Simulation summary

Calculations on the potassium chromium tin bromide K₂CrSnBr₆ in No. 14 with r2SCAN+U+rVV10 yield a site-resolved magnetic moment (Cr) of 3.57 Bohr magnetons.
With r2SCAN meta-GGA, we obtain for SmRuGe in Pnma a minimum ruthenium–germanium bond distance d_min of 2.50 Å and a minimum samarium–ruthenium bond distance d_min of 2.97 Å.
Calculations on intermetallic Co₃Zn₂Ga₂ in No. 166 with r2SCAN meta-GGA yield a net spin moment of 0.00 μB/atom.
Calculations on intermetallic Rh₃Cu₅ in No. 166 with r2SCAN meta-GGA yield a formation energy from the elements of 0.05 eV per atom.
With r2SCAN meta-GGA, we obtain for Ca3NiP4 in Immm a single-crystal elastic constant C44 of 46.9 GPa, a single-crystal elastic constant C55 of 32.5 GPa and a single-crystal elastic constant C66 of 23.4 GPa.
Calculations on Gd2Cl3 in C2/m with HSE06 hybrid DFT yield a calculated smallest valence-to-conduction band separation at the same k-point of 1.28 eV. When it is measured, the band gap is 0.85 eV (electrical measurements).
With r2SCAN meta-GGA, we obtain for intermetallic Ba₄SrIr in No. 15 a net spin moment of 0.10 μB/atom.
Calculations on the cesium palladium bromide Cs₃Pd₂Br₇ in No. 139 with r2SCAN+rVV10 yield a formation energy relative to the convex hull of 2 meV per atom, a crystal binding energy relative to isolated atoms of 3.07 eV per atom and a density of 5.04 g/cm³.